[PBEsol] SrSnO3 in Imma, -1% biaxial strain in the (100) plane: median optical excitation energy = 8.471 eV, strain energy Es = 2.906 meV/atom, mean in-plane stress σ∥ (positive = tensile) = -3.299 GPa
[HSE06+D3(BJ)] cubic N in Pa-3, No. 205: median optical excitation energy = 14.05 eV
[r2SCAN+D3(BJ)] 4H-S2Sn in P63mc, No. 186, +1% [11-20] uniaxial strain: median optical excitation energy = 5.832 eV, strain energy Es = 0.834 meV/atom, uniaxial tensile stress (negative in compression) = 1.187 GPa
[r2SCAN] foordite Nb2O6Sn: median optical excitation energy = 5.856 eV
[r2SCAN+D3(BJ)] rhombohedral PtS3Se3Zr2 in R3, No. 146, lattice parameters set to HfZr2S3Se3 values: median optical excitation energy = 3.229 eV
[LAK] wolframite-type GaO4Ta in P2/c, No. 13: median optical excitation energy = 9.082 eV
[rev-vdW-DF2] tetragonal Cu2MoSe4 in I-42m, No. 121, under +2.4% shear between [100] and [001]: median optical excitation energy = 3.024 eV, strain energy Es = 0.473 meV/atom, stress in shear = 0.286 GPa
[r2SCAN] rhombohedral CaO3Sb in R-3, No. 148: median optical excitation energy = 6.509 eV
[r2SCAN] Ge3Si3C2 in Pmm2, -1.2% uniaxial strain along [001]: median optical excitation energy = 4.622 eV, strain energy Es = 1.239 meV/atom, uniaxial tensile stress (negative in compression) = -2.038 GPa
[TPSS] orthorhombic HfO3 in Cmcm, No. 63, +1% (010) biaxial strain: median optical excitation energy = 9.485 eV
[r2SCAN] rhombohedral AlB2LuO6 in R-3, No. 148: median optical excitation energy = 12.38 eV
[rSCAN] monoclinic Ba2GeS3 in C2/c, No. 15, lattice parameters set to Sr2GeS3 values: median optical excitation energy = 5.113 eV
[LAK] PbTiO3 in R-3c: median optical excitation energy = 5.869 eV
[HSE06+BSE] orthorhombic AlGa2N4Sc in Pmm2, No. 25: median optical excitation energy = 6.488 eV
[PBEsol] tetragonal AsBi2O8V in I-4, No. 82, lattice parameters set to Y2VAsO8 values: median optical excitation energy = 5.987 eV
[PBEsol] triclinic HInO3Se in P-1, No. 2: median optical excitation energy = 6.704 eV
[PBEsol] orthorhombic Al2O3 in Pna21, No. 33: median optical excitation energy = 12.43 eV
[EV93] tetragonal CaO4W: median optical excitation energy = 8.480 eV
[PBEsol] trigonal HgTe in P3221, No. 154, -3.6% [0001] uniaxial strain: median optical excitation energy = 2.192 eV, strain energy Es = 4.293 meV/atom, uniaxial tensile stress (negative in compression) = -1.229 GPa
[PBEsol] monoclinic Al2Mg3P4 in C2/c, No. 15: median optical excitation energy = 4.186 eV
[HLE17] rhombohedral AlClS in R3m, No. 160, +1.6% [11-20] uniaxial strain: median optical excitation energy = 8.955 eV
[HSE06+BSE] PbZrO3 in Amm2: median optical excitation energy = 6.117 eV
[r2SCAN+rVV10] TlI-type SSn, under uniaxial strain of +1.6% in the [010] direction, other dimensions fixed: median optical excitation energy = 2.913 eV, strain energy Es = 0.859 meV/atom, uniaxial tensile stress (negative in compression) = 0.794 GPa
[PBEsol] MgO3Si ilmenite, -1.5% (11-20) biaxial strain: median optical excitation energy = 13.05 eV, strain energy Es = 5.609 meV/atom, mean in-plane stress σ∥ (positive = tensile) = -6.537 GPa
[TASK] tetragonal Ba2CdF2Se2 in P-4m2, No. 115, under +3.6% shear between [100] and [001]: median optical excitation energy = 7.478 eV
[r2SCAN] orthorhombic SeTe7Zn8 in Pmm2, No. 25, under +1.2% shear between [100] and [001]: median optical excitation energy = 4.946 eV, strain energy Es = 0.374 meV/atom, stress in shear = 0.401 GPa
[rev-vdW-DF2] Ni2Se3 in Cmcm, on the lattice of Pd2Se3: median optical excitation energy = 1.572 eV
[PBEsol] tetragonal Ge2HfO8Zr in P-42m, No. 111: median optical excitation energy = 7.567 eV
[r2SCAN+rVV10] cubic C2N4Si in Pn-3m, No. 224, +2.4% (111) biaxial strain: median optical excitation energy = 6.999 eV, strain energy Es = -4.420 meV/atom, mean in-plane stress σ∥ (positive = tensile) = -0.428 GPa
[rev-vdW-DF2] rhombohedral Cl3Si in R-3, No. 148, at 0.5 gigapascals: median optical excitation energy = 9.102 eV
[r2SCAN] orthorhombic GeP2Zn in Pmm2, No. 25: median optical excitation energy = 4.478 eV, ΔE vs. I-42d order = 28.33 meV/atom
[PBEsol] tetragonal BeCaO2 in I-42d, No. 122, +0.5% (001) biaxial strain: median optical excitation energy = 9.188 eV, strain energy Es = 0.350 meV/atom, mean in-plane stress σ∥ (positive = tensile) = 1.218 GPa